According to spline MEAM (force field), R8 Si (R-3) (+0.5% biaxial strain in the (0001) plane) (remark: doubtful: this method may have relaxed the cell to another structure than the given one) has an energy difference ΔE with respect to the unstrained lattice of 0.711 meV atom⁻¹ and a ⟨σ_∥⟩ (tension positive) of 1.125 GPa.
At the PBE level, BiCuOTe (P4/nmm, no. 129) (+1% biaxial strain in the (001) plane, other dimensions held) shows an energy difference ΔE with respect to the unstrained lattice of 1.807 meV atom⁻¹ and a ⟨σ_∥⟩ (tension positive) of 1.580 GPa.